{"formula": "MoNi2Ir", "sg": "Pnma", "xc": "r2SCAN meta-GGA", "absolute value of eQV_zz/h at the iridium nucleus [MHz]": 107, "highest NQR transition frequency for Ir [MHz]": 57.4}
{"formula": "Zr5Ir2Bi2", "sg": "Cmce", "case": "193Ir Mössbauer spectrum", "xc": "r2SCAN meta-GGA", "quadrupolar splitting for Ir [mm/s]": -2.38, "electric field gradient (EFG) Vzz at iridium nuclei [×10²¹ V/m²]": -14.3, "asymmetry parameter η of the Ir EFG tensor": 0.70}
{"formula": "Mg3IrAg", "sg": "Cmcm", "case": "193Ir Mössbauer spectrum", "xc": "r2SCAN meta-GGA", "quadrupolar splitting for Ir [mm/s]": -1.29, "electric field gradient (EFG) Vzz at iridium nuclei [×10²¹ V/m²]": -8.33, "asymmetry parameter η of the Ir EFG tensor": 0.15}
{"formula": "CaSc2VO6", "sg": "P1", "xc": "r2SCAN+U", "rms displacement of Ca along the a axis at 298 K [Å]": 0.079, "root-mean-square displacement of calcium atoms along b at 298 K [Å]": 0.080, "u_rms of Ca along c at 298 K [Å]": 0.088, "rms displacement of Sc along the a axis at 298 K [Å]": 0.067, "root-mean-square displacement of scandium atoms along b at 298 K [Å]": 0.068, "u_rms of Sc along c at 298 K [Å]": 0.069}
{"formula": "VTe4", "sg": "P4/mcc", "xc": "r2SCAN+SOC", "MAE density [MJ/m³]": 0.21, "magnetic anisotropy energy (MAE) [meV per magnetic atom]": 0.19}
{"formula": "AlIrBr6", "sg": "C2", "xc": "r2SCAN+rVV10", "root-mean-square displacement of Al along one axis at 0 K [Å]": 0.053, "root-mean-square displacement of Ir along one axis at 0 K [Å]": 0.031, "root-mean-square displacement of Br along one axis at 0 K [Å]": 0.045}
{"formula": "Ba2PdHfO6", "sg": "Fm-3m", "case": "holes", "xc": "HSE06+SOC", "Seebeck coefficient S at T = 600 K and doping concentration 1e+18 cm⁻³ [μV K⁻¹]": 855, "Seebeck coefficient S at T = 600 K and doping concentration 1e+19 cm⁻³ [μV K⁻¹]": 656, "Seebeck coefficient S at T = 600 K and doping concentration 1e+20 cm⁻³ [μV K⁻¹]": 459, "Seebeck coefficient S at T = 600 K and doping concentration 1e+21 cm⁻³ [μV K⁻¹]": 267}
{"formula": "PbF2(110) [Fm-3m] with a LaSb(100) [Fm-3m] overlayer", "xc": "r2SCAN+rVV10 with HSE06 band edges", "remark": "this method failed a lab check: a barrier's change between two metals on one substrate", "Schottky barrier height for electrons [eV]": 1.34}
{"formula": "a-HfO2", "case": "Cu_Hf center, mean value for the sites sampled", "xc": "HSE06 hybrid DFT", "remark": "this method missed its lab check; a learned potential made the glass; only 1 of 6 sites gave a value", "vertical charge transition level above the VBM, charge -1 to 0 [eV]": 0.28, "vertical trap depth below the conduction band edge for q = -1 → 0 [eV]": 5.44}
{"formula": "Cs2N2F", "sg": "C2/m", "xc": "HSE06 hybrid DFT", "maximum absolute site-projected moment within N spheres [μ_B]": 0.13}
{"formula": "PuI2Br", "sg": "Immm", "xc": "r2SCAN+rVV10", "hull distance [meV per atom]": 51}
{"formula": "Fe2GaAl", "sg": "I4/mmm", "xc": "r2SCAN+SOC", "MAE density [MJ/m³]": 0.016, "magnetic anisotropy energy (MAE) [meV per magnetic atom]": 0.0025}
{"formula": "Tl on Ga2AsSb(110)", "xc": "r2SCAN meta-GGA", "interfacial energy per unit area (γ_int) [J/m²]": 0.42}
{"formula": "Ca5LaN4", "sg": "C2/m", "xc": "r2SCAN meta-GGA", "total magnetic moment per atom [μ_B/atom]": 0.00}
{"formula": "Cs2Nd2US6", "sg": "C2/m", "xc": "r2SCAN+rVV10", "remark": "4f levels left out", "formation enthalpy with spin-orbit coupling [eV per atom]": -2.040}
{"formula": "RbNbO3", "sg": "P4mm", "case": "F_O center, direct coordinates 0.5 0 0.6, Wyckoff symbol 2c", "xc": "r2SCAN with HSE06 band edges", "remark": "further charges may be stable", "(0/+1) defect level above the top of the valence band [eV]": 3.05, "(0/+1) defect level below the bottom of the conduction band [eV]": 0.01}
{"formula": "ordered Ba0.5Sr1.5Mg", "sg": "P4/mmm", "xc": "r2SCAN meta-GGA", "total magnetic moment per atom [μ_B/atom]": 0.00}
{"formula": "Ba8Ir2Au", "sg": "C2/m", "case": "193Ir Mössbauer spectrum", "xc": "r2SCAN meta-GGA", "quadrupolar splitting for Ir [mm/s]": -1.77, "electric field gradient (EFG) Vzz at iridium nuclei [×10²¹ V/m²]": -11.3, "asymmetry parameter η of the Ir EFG tensor": 0.33}
{"formula": "Sc4CoNi2Au", "sg": "R-3m", "xc": "r2SCAN meta-GGA", "Néel temperature TN [K]": 410, "mean-field critical temperature [K]": 444, "Curie–Weiss θ [K]": -96, "spin-wave bandwidth [meV]": 289}
{"formula": "amorphous Al0.7Si0.3O1.65/Si", "xc": "r2SCAN meta-GGA", "remark": "a learned potential made the glass; this method failed its lab check", "insulator density [g/cm3]": 2.523, "ε∞ of the gate dielectric": 2.377}
{"formula": "BaAgAuSnSe4", "sg": "C2", "xc": "r2SCAN+rVV10", "rms displacement of Se along the a axis at 298 K [Å]": 0.126, "root-mean-square displacement of selenium atoms along b at 298 K [Å]": 0.137, "u_rms of Se along c at 298 K [Å]": 0.128}
{"formula": "Al0.375Ga0.625N/In0.1875Al0.8125N heterostructure, pseudomorphic on GaN(0001)", "xc": "HSE06+SOC", "remark": "the electron barrier from the first layer into the second missed its lab check", "calculated Eg(second layer) [eV]": 3.908}
{"formula": "Ca2AuAl3", "sg": "P63/mmc", "xc": "r2SCAN meta-GGA", "electric field gradient (EFG) Vzz at gold nuclei [×10²¹ V/m²]": 0.71, "asymmetry parameter η of the Au EFG tensor": 0.00}
{"formula": "XeF2(110) [I4/mmm]/GeSb2Te4(0001) [R-3m] junction", "xc": "r2SCAN+rVV10 with HSE06 band edges", "remark": "this method missed its lab check", "barrier height for electrons going from the substrate to the film [eV]": 0.46}